Simulation summary

When a Mg atom occupying a Bi lattice site (MgBi) in rhombohedral bismuth triselenide is calculated with r2SCAN+rVV10, the Bader charge of the Mg atom (defect charge -1) is 1.67 e.
When a Mg atom occupying a Ga lattice site (MgGa) in beta-gallia (C2/m) (Wyckoff position 4i, 6-fold coordinated by O, average bond length 2.00 Å) is calculated with r2SCAN meta-GGA, the Bader charge of the Mg atom (defect charge +1) is 1.76 e.
We ran r2SCAN meta-GGA on Mg on Hf's site in HfO2 (Pca21) (remark: this charge state isn't settled) and found that its Bader charge of the Mg atom (defect charge +1) is 1.77 e.